Simulation summary

r2SCAN on r2SCAN+rVV10 geometries predicts that a free-standing (100) film of 6 cation layers cut from rutile (P42/mnm) TiO2 (2×2 cell, with 1 × (3 O replaced by 2 N) on each face per 54 Å² cell) (remark: not checked against measurements) has a γ<sub>surf</sub> (mean of both faces, relative to the crystal and free NH3 and H2O at 0 K) of 2.35 J/m², a ΔE<sub>rxn</sub> for the bare film reacting with NH<sub>3</sub> to release H<sub>2</sub>O, per 3 O exchanged for 2 N (negative = exothermic) of 4.846 eV and a vacuum-level difference ΔE<sub>vac</sub> between the two sides (absolute value) of 0.05 eV.

PBEsol on r2SCAN geometries gives the recoil ejection of Si from the surface of bare β-Si<sub>3</sub>N<sub>4</sub>(10-10) after 2 N → 3 O substitution at 0.8 nm⁻² (0 K, 1.32 nm² cell, Si kicked outward along the normal, 3 Si-N and 1 Si-O bonds to the surface, 2.20 Å below the topmost atom) (remark: not checked against measurements) a frozen-geometry removal energy E<sub>rem</sub> of neutral Si of 17.04 eV.

DFT (r2SCAN) gives N on Se's site in 2H-WSe2 (P63/mmc) (2H polytype, at the measured lattice, charge 0, C3v symmetry, local vibrational mode: the 2nd highest of 3, 2-fold degenerate) a Δω<sub>harm</sub> (¹⁴N → ¹⁵N at the defect N) of -19.0 cm-1.

HSE06 on r2SCAN geometries predicts that an O atom (bonded to 2 Ga; to 3 Ga without the defect; 2.43 Å from the defect) at an O vacancy (charge 0; the missing O was bonded to 3 Ga; nearest metals Ga at 1.5 Å, Ga at 1.5 Å, Ga at 2.4 Å, Ga at 2.9 Å and Ga at 3.3 Å) in amorphous Ga-Zn oxide (Ga:Zn = 5:1) (remark: such values missed their lab check; a learned potential made the glass; the sign means little, as η is near 1) has a ¹⁷O quadrupolar coupling constant C_Q of 5.17 MHz.